DFT results

| Compound | Case | Theory | Remark | Lower bound on the base-10 logarithm of the uptake rate on Cu(111) relative to SiOCH at 150 °C | Lower bound on the base-10 logarithm of the uptake rate on Cu(111) relative to SiOCH at 250 °C | Lower bound on the base-10 logarithm of the uptake rate on Cu(111) relative to SiOCH at 350 °C | Upper end of the range of log10(rate on Cu(111) / rate on SiOCH) for uptake at 150 °C | Upper end of the range of log10(rate on Cu(111) / rate on SiOCH) for uptake at 250 °C | Upper end of the range of log10(rate on Cu(111) / rate on SiOCH) for uptake at 350 °C |
|---|---|---|---|---|---|---|---|---|---|
| bare Cu(111) vs. methylated a-SiO2 as a SiOCH model (2.8 nm⁻² Si-CH3, 1.4 nm⁻² OH) | initial uptake of tetraisopropoxohafnium with no inhibitor, precursor at 10 Pa | transition-state theory on rev-vdW-DF2//r2SCAN+rVV10 (no better than guessing on published processes) | this method missed its lab check on sticking probabilities; first steps on ideal surfaces, not a film's selectivity; one patch of a glass that a learned potential made; the limits are for a further step that takes 1 s or no time; the slab may have a lower form; this approach missed its lab check on selectivity; uptake on Cu(111) may be too high | -2.8 | -3.7 | -3.5 | 0.0 | -0.6 | -0.8 |